Calculated properties

compound; space group; method; result
WMo5; C2/m, no. 12; r²SCAN; "interband contribution to ε2 at 3 eV 24; interband contribution to ε2 at 5 eV 24"
Ti8Si2C3N3; P-3m1, no. 164; r²SCAN; "ħω_p 3.15 eV; rms electron group velocity at EF 3.66 ×10⁵ m/s; ρ0λ product 20.7 ×10⁻¹⁶ Ω m²; smallest intraband plasma frequency 1.85 eV; Drude plasma energy (maximum over directions) 3.63 eV; product of bulk resistivity and mean free path (ρ0λ) along the optimal axis 16.0 ×10⁻¹⁶ Ω m²"
InSbS; Cm; r2SCAN+rVV10; "mean net atomic charge of In from Bader analysis 1.00 e; mean net atomic charge of Sb from Bader analysis -0.03 e; mean net atomic charge of S from Bader analysis -0.97 e"
Sc2MgGa3; Fmmm, no. 69; r²SCAN; "Re(ε) at 633 nm 3.4; imaginary permittivity ε″ at 633 nm 22"
Mg2Ag3Ga4; C2/m, no. 12; r²SCAN; "reflectance (λ = 450 nm) 76 %; reflectance (λ = 550 nm) 75 %; reflectance (λ = 633 nm) 78 %; reflectance (λ = 650 nm) 78 %"
Ca2RhSb2; C2/m; r2SCAN+rVV10; formation energy from the elements -0.95 eV atom⁻¹
HfCu2As2; P-3m1, no. 164; r²SCAN; "shear modulus 47.6 GPa; Young's modulus 126 GPa; Poisson ratio 0.33; ρ 8.94 g/cm^3; inverse volume compressibility 121 GPa; AU 0.64"
MgPd6In5; Cmmm, no. 65; r²SCAN; "per-atom electron population of the occupied Pd(4d) states 9.4; occupied Pd 4d band center relative to the Fermi level -3.29 eV; per-atom electron population of the occupied In(5s) states 1.0; occupied In 5s band center relative to the Fermi level -6.69 eV; per-atom electron population of the occupied In(5p) states 2.2; occupied In 5p band center relative to the Fermi level -3.73 eV"